Calculated properties

Compound	System	Theory	Remark	Result
SiO<sub>2</sub> on the (0001) and (000-1) surfaces of 4H-SiC	Si atom (bonded to 3 O at 1.62 to 1.64 Å and 1 C at 1.87 Å; 3.2 Å from the defect's centre; 1.2 Å into the amorphous SiO2 from the interface at the C face (000-1) of 4H-SiC) at interstitial H (charge 0; spin moment 1 μB; 0.3 Å into the amorphous SiO2 from the interface at the C face (000-1) of 4H-SiC) in a stack	HSE06 ΔSCF	atoms' shifts narrowly missed their lab check; one small model of the interface; the mean of any spin-split line; the frozen core made Si's shifts 12% too large in test molecules; includes this model's interface dipole	core-level Si 2p binding-energy shift (relative to the mean line inside the 4H-SiC without the defect) 1.85 eV
Si	Bi<sub>Si</sub>-Sn<sub>Si</sub> pair, charge +1, atom: Si with 3 Si at 2.33 to 2.34 Å and 1 Bi at 2.61 Å, 2.6 Å from the defect	r2SCAN ΔSCF	such values missed their lab check; one k-point can split like atoms by about 0.3 eV; the frozen core may make Si's shifts 10 to 20% too large	core-level Si 2p binding-energy shift (relative to the perfect crystal) 0.49 eV; initial-state part of the Si 2p shift (relative to the perfect crystal) 0.58 eV; final-state (screening) part of the Si 2p shift (relative to the perfect crystal) -0.09 eV
SiO<sub>2</sub>/Si(110)	Si atom (bonded to 1 H at 1.58 Å, 1 O at 1.64 Å and 2 Si at 2.32 to 2.37 Å; bonded to the added H; 0.7 Å into the Si from the interface) at interstitial H (charge +1; 1.2 Å into the Si from the interface) in a stack	HSE06 ΔSCF	atoms' shifts narrowly missed their lab check; one small model of the interface; includes a wider rearrangement of the stack; the frozen core made Si's shifts 12% too large in test molecules	core-level Si 2p binding-energy shift (relative to the mean line inside the Si without the defect) 2.15 eV
HfO2/SiO2 on Si(001) (model 2)	Si atom (bonded to 4 O at 1.58 to 1.66 Å; 2.6 Å into the amorphous SiO2 from the SiO2/HfO2 interface nearest the channel's upper face) in a stack	PBEsol ΔSCF on HSE06 geometries	atoms' shifts narrowly missed their lab check; one small model of the interface; the frozen core made Si's shifts 12% too large in test molecules; includes this model's interface dipole	core-level Si 2p binding-energy shift (relative to the mean line inside the Si) 3.40 eV; initial-state part of the Si 2p shift (relative to the mean line inside the Si) 1.46 eV; final-state (screening) part of the Si 2p shift (relative to the mean line inside the Si) 1.94 eV